Computed values

Q: What does PBEsol give for Nb2TaC3 (space group #71) (remark: doubtful: it includes the strain energy of another functional's geometry)?
A: The formation energy is -0.70 eV/atom.

Task: estimate the LDA result for a sheet of 2H-WTe2 (4-layer).
Answer: E_vac − E_CBM 4.00 eV

Q: What does rev-vdW-DF2 give for a (100) film of InSb (~12 Å thick, outermost Sb replaced by P)?
A: The WF is 4.97 eV.

Q: What does PBE give for a neutral As-on-In antisite in InAlPAs (space group Pmm2) (32-atom cell)?
A: The mean radial shift ⟨Δr⟩ of the defect's first neighbours (negative if inward) is -0.008 Å and the max. displacement of host atoms is 0.046 Å.

Task: estimate the LDA result for the (11-20) surface of B3AlN4 (space group P3m1) (6.7 Å film).
Answer: IP 5.67 eV

Q: What does PET-OMat-S (machine-learned potential) give for Zr3C2 (space group #160)?
A: The K0 is 143 GPa.

Q: What does PET-OMat-S (machine-learned potential) give for a (100)-oriented Cu2Pd5 surface (space group #12) (5.5 Å thick layer)?
A: The surface energy γ is 1.53 J m-2.

Q: What does SevenNet-l3i5 (machine-learned potential) give for the neutral sulfur vacancy (V_S) (next to 3 Hg and 1 Zn) in Zn3HgMgS5 (space group #8) (30-atom supercell, referenced to the pure elements)?
A: The ΔEf is 1.01 eV.

Task: estimate the r2SCAN+rVV10 result for a (100)-oriented PbPd2Y2 surface (space group #127) (11.6 Å thick layer) (remark: doubtful: it includes the strain energy of another functional's geometry).
Answer: surface energy γ 1.42 J m-2

Q: What does PET-OMat-S (machine-learned potential) give for a sheet of BiSbSeTe2 (space group C2/m) (1 layer) (remark: doubtful: it includes the strain energy of another functional's geometry)?
A: The formation energy is -0.24 eV/atom.

Q: What does PW91 give for a (11-20)-oriented Hg2SSe surface (space group #156) (6.4 Å thick layer)?
A: The E_vac − E_CBM is 4.25 eV.

Task: estimate the PET-OMat-S (machine-learned potential) result for the (10-10) surface of RhPt (space group R-3m) (3.9 Å film).
Answer: surface energy γ 2.02 J m-2

Q: What does PBE give for the neutral cobalt vacancy (V_Co) in L21 Co2MnGe (32-atom supercell)?
A: The average DOS within approximately ±0.4 eV of the Fermi level is 0.442 states/eV per atom, the spin polarisation in the vicinity of the Fermi level is 63.57 %, the net spin magnetization integrated over the cell is 37.06 μ_B and the max. atomic spin moment ms is 3.151 μ_B.

Q: What does PBEsol give for a (001) film of ThN (~13 Å thick, outermost Th replaced by Hf) (remark: doubtful)?
A: The WF is 2.84 eV.

Task: estimate the LAK result for AlScAs2 (space group #166).
Answer: average DOS within approximately ±0.4 eV of the Fermi level 0.118 states/eV per atom

Q: What does HSE06@PBE give for the (11-20) surface of InGaN2 (space group P3m1) (8.4 Å film)?
A: The E_vac − E_CBM is 4.43 eV.

Task: estimate the HSE06@PBE result for the (0001) surface of alpha-Ga2O3 (space group R-3c) (4.5 Å film).
Answer: IP 7.48 eV

Q: What does PBE0@PBE give for a sheet of InGaSe2 (space group R3m) (1 layer) (remark: doubtful)?
A: The E_vac − E_CBM is 3.85 eV.

Task: estimate the SCAN result for Hg4Te3S (space group #215) (remark: doubtful: it includes the strain energy of another functional's geometry).
Answer: energy of mixing ΔE_mix (reference states: HgTe and HgS, both in space group F-43m) 22.64 meV/atom

Q: What does PBE give for a (111)-oriented vacancy-ordered double perovskite SnCs2Cl6 surface (18.6 Å thick layer)?
A: The surface energy γ is 0.06 J m-2.

Task: estimate the SCAN result for LiY3S3Se2 (space group P-62m).
Answer: formation energy -1.75 eV/atom

Q: What does PBEsol give for a (111)-oriented HgPt3 surface (space group #221) (4.6 Å thick layer)?
A: The WF is 5.28 eV.

Task: estimate the PBE+D3(BJ) result for a sheet of WMoS2Se2 (space group Cm) (1 layer).
Answer: IP 5.43 eV

Q: What does PBEsol give for the (111) surface of L12 Pd3Fe (space group Pm-3m) (4.4 Å film)?
A: The average DOS within approximately ±0.2 eV of the Fermi level is 1.017 states/eV per atom, the spin polarisation in the vicinity of the Fermi level is -54.97 % and the max. atomic spin moment ms is 3.233 μ_B.

Q: What does LAK give for HfTi2Zr3N4 (space group Cm) (remark: doubtful: it includes the strain energy of another functional's geometry)?
A: The energy of mixing ΔE_mix (reference states: Hf3Zr3N4 and Ti3Zr3N4, both in space group Cm) is 18.18 meV/atom.

Task: estimate the LDA result for Bi substituting for Se (next to 3 Pt) in Sn2PtS4Se2 (space group P3m1) (1 in 8).
Answer: theoretical ε(lowest unoccupied) − ε(highest occupied) 0.000 eV

Task: estimate the PET-MAD-S 1.6 (machine-learned potential) result for NbTa3P4 (space group #5).
Answer: K0 168 GPa

Task: estimate the vdW-DF-cx result for Pt2GeSi (space group #31).
Answer: average DOS within approximately ±0.4 eV of the Fermi level 0.248 states/eV per atom

Task: estimate the PBE+D3(BJ) result for neutral interstitial selenium (Se_i) in 1T-SnSe2 (27-site supercell, μ_Sn at the Sn-rich limit).
Answer: ΔEf 2.32 eV

Task: estimate the r²SCAN result for SnSi2CGe2 (space group #8).
Answer: formation energy 0.35 eV/atom

Task: estimate the r2SCAN+rVV10 result for a sheet of MoSeTe (space group #186) (2-layer) (remark: doubtful).
Answer: E_vac − E_CBM 4.96 eV

Task: estimate the PBE result for a (100)-oriented BiY2O2 surface (space group #139) (5.8 Å thick layer).
Answer: surface energy γ 0.93 J m-2